Simulation summary

Q: What does HSE06 on r2SCAN+rVV10 geometries give for t-ZrO2 (space group P42/nmc) co-doped with 12.5% Gd and 6.25% Si on cation sites plus 3.12% compensating V_O per O site (stress-free, one quasi-random Zr26Gd4Si2O62 cell) (remark: not checked against measurements; the polar phase is strongly distorted; the tetragonal cell is distorted, and is tetragonal only on average; 4f levels left out)?
A: The highest filled level relative to the polar Pca21 phase's (aligned at the anions) is 0.03 eV and the lowest empty level relative to the polar Pca21 phase's (aligned at the anions) is -0.01 eV.

Task: estimate the HSE06 on r2SCAN+rVV10 geometries result for Ba-doped m-Hf0.5Zr0.5O2 (P21/c), 9.38 cat% Ba, with 4.69% compensating O vacancies (stress-free, one quasi-random Zr15Hf14Ba3O61 cell) (remark: not checked against measurements; a more distorted form of the stress-free polar phase is lower).
Answer: highest filled level relative to the polar Pca21 phase's (aligned at the anions) -0.11 eV and lowest empty level relative to the polar Pca21 phase's (aligned at the anions) -0.03 eV